Simulation summary

clean (0001) facet of Ru, reaction [C5H9O2]* + Ru(EtCp)2 → EtCp* + [C5H9O2]Ru(EtCp)* (Ru(EtCp)2 = bis(ethylcyclopentadienyl)ruthenium) at a full inhibitor layer of pivalic acid (bound by tBuCOOH → C5H9O2* + ½ H2; 3.8 per nm²), supercell area 1.57 nm², p_gas = 10 Pa | transition-state theory on rev-vdW-DF2//r2SCAN+rVV10 (remark: not checked against measurements; from a constrained structure, not a true saddle; the final products' energy is unknown; with estimated vibrations) | log10 of the net rate per site in s⁻¹, ignoring competing reactions (150 °C) -60.1 | log10 of the net rate per site in s⁻¹, ignoring competing reactions (250 °C) -48.9 | log10 of the net rate per site in s⁻¹, ignoring competing reactions (350 °C) -41.3
amorphous Al2O3 with 7.2 OH per nm², reaction Ru(tmm)(CO)3 → Ru(tmm)(CO)2* + CO (Ru(tmm)(CO)3 = tricarbonyl(trimethylenemethane)ruthenium) at a full inhibitor layer of ethanol (bound by EtOH + OH* → C2H5O* + H2O; 5.4 per nm²), 1.11 nm² cell, gas at 10 Pa | transition-state theory on optB88-vdW//r2SCAN+rVV10 (remark: not checked against measurements; from a constrained structure, not a true saddle; one patch of a glass that a learned potential made; the final products' energy is unknown; the slab has a lower form; with estimated vibrations) | log10 of the net rate per site in s⁻¹, ignoring competing reactions (150 °C) -52.0 | log10 of the net rate per site in s⁻¹, ignoring competing reactions (250 °C) -42.1 | log10 of the net rate per site in s⁻¹, ignoring competing reactions (350 °C) -35.4
OH-terminated amorphous SiO2 (4.1 OH nm⁻²), reaction O-H* + Hf(MeCp)2Me(OMe) → O-Hf(MeCp)2(OMe)* + CH4 (Hf(MeCp)2Me(OMe) = methoxo(methyl)bis(methylcyclopentadienyl)hafnium) at a full inhibitor layer of bis(dimethylamino)dimethylsilane (bound by SiMe2(NMe2)2 + H* → SiC4H12N* + C2H7N; 2.1 per nm²), less one molecule per cell,, supercell area 1.45 nm², p_gas = 10 Pa | transition-state theory on r2SCAN+rVV10 (remark: not checked against measurements; one patch of a glass that a learned potential made; the reference layer relaxed to a lower form; the slab has a lower form; with estimated vibrations) | log10 of the net rate per site in s⁻¹, ignoring competing reactions (150 °C) -5.8 | log10 of the net rate per site in s⁻¹, ignoring competing reactions (250 °C) -5.4 | log10 of the net rate per site in s⁻¹, ignoring competing reactions (350 °C) -5.1
amorphous Si3N4 with 4.3 NH2 and 4.3 NH per nm², reaction SiMe3(NHSiMe3) → hmds* + H* (by N-H scission, opening one of the surface's Si-N bonds; SiMe3(NHSiMe3) = hexamethyldisilazane), 1.16 nm² cell, gas at 10 Pa | transition-state theory on optB88-vdW//r2SCAN+rVV10 (remark: r2SCAN+rVV10 missed its lab check on sticking probabilities; its edge-sharing tetrahedra may be unusually reactive; one patch of a glass that a learned potential made; the product can fall back, so it assumes a further step that takes 1 s; the saddle covers only part of the step; the slab has a lower form; with estimated vibrations) | log10 of the net rate per site in s⁻¹, ignoring competing reactions (150 °C) -16.8 | log10 of the net rate per site in s⁻¹, ignoring competing reactions (250 °C) -15.8 | log10 of the net rate per site in s⁻¹, ignoring competing reactions (350 °C) -16.0 | log10 of the net rate per site in s⁻¹, ignoring competing reactions (450 °C) -16.2
amorphous HfO2 with 6.7 OH per nm², reaction PCl3 → PCl2* + Cl*, 1.19 nm² cell, gas at 10 Pa | transition-state theory on r2SCAN+rVV10 (remark: this method missed its lab check on sticking probabilities; an unconfirmed saddle; one patch of a glass that a learned potential made; other bonds change too; the product can fall back, so it assumes a further step that takes 1 s; with estimated vibrations) | log10 of the net rate per site in s⁻¹, ignoring competing reactions (150 °C) 3.6 | log10 of the net rate per site in s⁻¹, ignoring competing reactions (250 °C) 2.7 | log10 of the net rate per site in s⁻¹, ignoring competing reactions (350 °C) 2.0 | log10 of the net rate per site in s⁻¹, ignoring competing reactions (450 °C) 0.9
clean (110) facet of W, reaction [C5H4N]* + Hf(OtBu)4 → OtBu* + [C5H4N]Hf(OtBu)3* (Hf(OtBu)4 = tetrakis(tert-butoxo)hafnium) at a full inhibitor layer of pyridine (bound by pyridine → C5H4N* + ½ H2; 4.7 per nm²), less one molecule per cell,, supercell area 1.48 nm², p_gas = 10 Pa | transition-state theory on optB88-vdW//r2SCAN+rVV10 (remark: not checked against measurements; from a constrained structure, not a true saddle; the final products' energy is unknown; with estimated vibrations) | log10 of the net rate per site in s⁻¹, ignoring competing reactions (150 °C) -39.8 | log10 of the net rate per site in s⁻¹, ignoring competing reactions (250 °C) -33.6 | log10 of the net rate per site in s⁻¹, ignoring competing reactions (350 °C) -29.3